Calculations on the (10-10) facet of rhombohedral Li8TaNb7O24 [R3] (top layer 4 O, then Li4Nb4O4, from the bulk band edges) with hybrid DFT (HSE06) yield an electron affinity of 4.04 eV.
Calculations on the (110) facet of monoclinic C10H8CoN2S2 [C2/c] (top layer H, then H, C, C, H, CoN, N, CH, C, S and C2S, from the bulk band edges) with r2SCAN+rVV10 yield an ionization potential of 4.82 eV.
Calculations on the (100) facet of cubic ErNi4Au [F-43m] (top layer a half-occupied layer of Au, then 2 Ni) with DFT (r2SCAN) yield a work function of 4.70 eV.
With DFT (r2SCAN), we obtain for a neutral Sr vacancy in SrHg3 [P63/mmc] (Sr-rich) a formation energy of 2.15 eV.
With r2SCAN+rVV10 with HSE06 band edges, we obtain for a N(Se) center in tetragonal Ba2HfSe2S2 [I4/mmm] (remark: further charges may be stable) a zero phonon line (electron capture at charge 0) of 0.84 eV, a relaxation energy (electron capture at charge 0) of 0.42 eV, a mean phonon energy (electron capture at charge 0) of 22 meV, a lower bound on the Huang Rhys factor (electron capture at charge 0) of 18.9, a classical barrier to nonradiative capture (electron capture at charge 0) of 0.10 eV and an emission peak if radiative (electron capture at charge 0) of 0.42 eV.
Calculations on the (010) facet of monoclinic aluminum vanadate [C2/m] (top layer AlVO4, then AlVO4) with DFT (r2SCAN) yield a surface energy of 1.06 J/m².
Calculations on the (10-2) facet of monoclinic LiSr2ReN4 [P21/m] (top layer SrN (out of Sr2N), then Sr (out of Sr2N) and N) with DFT (r2SCAN) yield an outer atoms move out from slab middle (N) of -0.11 Å and an outer atoms move out from slab middle (Sr) of -0.21 Å.
Calculations on the (Si(Hf) + V(O)) complex in hafnon (hafnium silicate) with hybrid DFT (HSE06) (remark: the host may rearrange around Si_Hf(+2)) yield a binding energy (positive if they attract) (Fermi level at the valence band's top) of 0.31 eV.